{"formula": "Sc2Cu2Bi", "sg": "P4/mbm", "xc": "vdW-DF3-opt2", "remark": "doubtful: it includes the strain energy of another functional's geometry", "energy of formation [eV per atom]": -0.39}
{"formula": "ordered Zr3Mo0.5W1.5", "sg": "Amm2", "xc": "HSE", "remark": "doubtful: it includes the strain energy of another functional's geometry", "energy of formation [eV per atom]": 0.24}
{"formula": "Mg4ZnSTe2Se2", "sg": "P1", "xc": "r2SCAN-L", "remark": "doubtful: it includes the strain energy of another functional's geometry", "energy of formation [eV per atom]": -1.13}
{"formula": "Be2Si2PSbAs2", "sg": "P1", "xc": "GGA-PBEsol", "energy of formation [eV per atom]": -0.12}